Computed values

GGA-PBEsol run on PbCd3SnTe5 (Cm) finished: mean atomic volume = 29.0 A^3/atom